Calculated properties

NbN(100)/1L WS$_2$ contact; r2SCAN+rVV10; W$_{ad}$ (unrelaxed) 1.012 J m⁻²; monolayer–substrate separation 2.816 Å; WF of the contact 3.205 eV; shift of the vacuum level caused by the 2D overlayer 0.902 eV
bilayer with GaGeTe on top of GaS; r2SCAN+rVV10 with HSE06 band edges (remark: this method failed a lab check: barrier for holes); VBM of the bottom layer relative to the top layer -1.516 eV
ZrRh$_3$(100) (Pm-3m) on a Mg$_3$NF$_3$(100) (Pm-3m) substrate; r2SCAN+rVV10; shortest film–substrate distance 2.24 Å; interface dipole potential step ΔV 1.97 eV
ScSi–Si(111) interface, with Hf segregated at the interface; DFT (r2SCAN); interface energy per unit area 0.58 J m⁻²
CaMg$_2$Sb$_2$(10-11) (P-3m1)/MgO(100) (Fm-3m) stack; r2SCAN+rVV10 with HSE06 band edges; VBM of the film relative to the substrate 2.92 eV; CBM of the film relative to the substrate -2.60 eV
GaN covered by a-Sc$_{0.6}$La$_{0.4}$O$_{1.5}$; DFT (r2SCAN) (remark: a learned potential made the glass); mass density of the insulator 4.844 g/cc; electronic contribution to the insulator's dielectric constant 4.187
Gd$_3$Si$_5$–AlSb(001) interface; r2SCAN with HSE06 band edges (remark: this method failed a lab check: a barrier's change between two contacts on one III–V crystal; this method failed a lab check: a barrier's change between two nitrides or other such compounds on Si or Ge; 4f levels left out); barrier height Φ$_{Bn}$ 0.67 eV; barrier height Φ$_{Bp}$ 0.90 eV
Si$_{1-x}$Ge$_x$ (x = 0.09375)/Si$_{1-x}$Ge$_x$ (x = 0.875) heterojunction, coherently strained to (001)-oriented Si$_{0.75}$Ge$_{0.25}$; HSE06 with spin–orbit coupling; CBM of the second layer relative to the first layer 0.415 eV; VBM of the first layer relative to the second layer -0.746 eV; calculated bandgap of the first layer 0.986 eV; calculated bandgap of the second layer 0.654 eV
Cr(110) on HfO2(001) (baddeleyite structure); r2SCAN+rVV10 (remark: this method failed a lab check: a work of adhesion's change between two substrates); separation work 2.17 J m⁻²; W$_{adh}$ (upper limit 2 × metal surface energy) 2.17 J m⁻²; Young's contact angle 108 °
epitaxial SrHfO3 on Ge(001), with 4 added O atoms; r2SCAN+rVV10 (remark: an idealized interface; not checked against measurements); relaxed-ion A/C of the interface 8.4 m²/F; interface contribution to EOT (relaxed ions) 2.9 Å
NiSi(001) (Pnma) on a K(100) (Im-3m) substrate; r2SCAN+rVV10; ideal work of separation (W$_{sep}$) 1.28 J m⁻²; shortest film–substrate distance 2.93 Å; Φ(film) − Φ(substrate) 2.52 eV
Ag(111) deposited on Sr-terminated SrVO$_3$(001); r2SCAN+rVV10; separation work 0.90 J m⁻²; W$_{adh}$ (upper limit 2 × metal surface energy) 0.90 J m⁻²; Young's contact angle 106 °
In(101) deposited on LaAlO$_3$(11−20); r2SCAN+rVV10 (remark: this method failed a lab check: a work of adhesion's change between two substrates); separation work 0.67 J m⁻²; W$_{adh}$ (upper limit 2 × metal surface energy) 0.67 J m⁻²; Young's contact angle 72 °
bilayer TiNbS4; r2SCAN+rVV10; normal stiffness K$_n$ 75.4 GPa/nm; shear stiffness 24.6 GPa/nm; van der Waals gap (nucleus to nucleus) 2.884 Å
C2/c Ta2O5(110) on Fm-3m LiBr(100); r2SCAN+rVV10 with HSE06 band edges; VBM of the film relative to the substrate -0.92 eV; CBM of the film relative to the substrate -2.37 eV
CoSi$_2$(001) contact to Si(001) with Co at half-monolayer coverage and tin substituted for silicon at the interface, 0.84×10¹⁴ cm⁻²; DFT (r2SCAN) (remark: an idealized interface; this method failed its lab check); change in n-type Schottky barrier height (doped − undoped) -0.02 eV
SiS$_2$(010) (Ibam) on a PbSe(100) (Fm-3m) substrate; r2SCAN+rVV10; ideal work of separation (W$_{sep}$) 0.23 J m⁻²; shortest film–substrate distance 3.45 Å; interface dipole potential step ΔV -0.11 eV
AlInAs$_2$(100) (P-4m2) [zincblende (110)] contacted by AuSn$_4$(001) (Ccce); r2SCAN+rVV10 with HSE06 band edges (remark: this method failed a lab check: a barrier's change between two metals on one substrate); barrier height Φ$_{Bn}$ 0.74 eV; barrier height Φ$_{Bp}$ 0.66 eV
Ge covered by a-Hf$_{0.8}$La$_{0.2}$O$_{1.9}$; dielectric-dependent PBE0 (remark: a learned potential made the glass; this method failed its lab check); calculated electronic band gap of the insulating layer 6.224 eV
Pt(111) deposited on quartz-structured SiO$_2$(0001); r2SCAN+rVV10 with HSE06 band edges; barrier height Φ$_{Bn}$ 3.49 eV [measured: Pt on SiO2 (amorphous): Schottky barrier for electrons = 4.18 eV (film, 298 K, photoemission)]
a-Al$_2$O$_3$ with a RuSc metal gate; r2SCAN with HSE06 band edges (remark: a learned potential made the glass; doubtful); barrier height Φ$_{Bp}$ 4.761 eV
amorphous GaScO3 on InAs; dielectric-dependent PBE0 (remark: a learned potential made the glass; this method failed its lab check); calculated electronic band gap of the insulating layer 5.431 eV
Y$_3$Ge$_5$(001) (Fdd2) on an YPd$_3$(100) (Pm-3m) substrate; r2SCAN+rVV10; ideal work of separation (W$_{sep}$) 3.94 J m⁻²; shortest film–substrate distance 2.43 Å; Φ(film) − Φ(substrate) -0.37 eV
CaZn$_2$As$_2$(0001) (P-3m1) contacted by Pa(110) (I4/mmm); r2SCAN+rVV10 with HSE06 band edges (remark: this method failed a lab check: a barrier's change between two metals on one substrate); barrier height Φ$_{Bn}$ 0.60 eV; barrier height Φ$_{Bp}$ 0.61 eV
Ga(100) (Cmce) on a BP(110) (F-43m) substrate; r2SCAN+rVV10; shortest film–substrate distance 2.13 Å; interface dipole potential step ΔV -1.07 eV
a-Al$_2$O$_3$ with a largely disordered NiPb metal gate, interfacial oxygen 2 nm⁻²; DFT (r2SCAN) (remark: a learned potential made the glass; this method failed its lab check); EWF 4.369 eV
Pm-3m TbZn(110) on Cm AlGa3N4(010) [wurtzite (11-20)]; r2SCAN+rVV10 (remark: this method failed a lab check: work of separation); ideal work of separation (W$_{sep}$) 2.19 J m⁻²
P-3m1 Mg3Nb6O11(11-20) on F-43m ZnTe(110); r2SCAN+rVV10 with HSE06 band edges; VBM of the film relative to the substrate 0.68 eV; CBM of the film relative to the substrate -0.17 eV
Zr(0001) (P6$_3$/mmc) on a La$_2$O$_3$(0001) (P-3m1) substrate; r2SCAN+rVV10 (remark: this method failed a lab check: work of separation); ideal work of separation (W$_{sep}$) 1.65 J m⁻²
La(111) deposited on Ti-terminated TiB$_2$(0001); r2SCAN+rVV10; separation work 2.94 J m⁻²; W$_{adh}$ (upper limit 2 × metal surface energy) 1.70 J m⁻²; Young's contact angle 0 °; equilibrium interfacial distance d$_0$ 2.79 Å
Fd-3m Fe3O4(100) on Fm-3m MgSe(100); r2SCAN+rVV10; shortest film–substrate distance 2.22 Å; interface dipole potential step ΔV -0.11 eV
Ca$_3$Ti$_2$O$_7$(100) (Cmc2$_1$) contacted by PtSn$_2$(111) (Fm-3m); r2SCAN+rVV10 with HSE06 band edges (remark: this method failed a lab check: a barrier's change between two metals on one substrate); barrier height Φ$_{Bn}$ 0.52 eV; barrier height Φ$_{Bp}$ 3.52 eV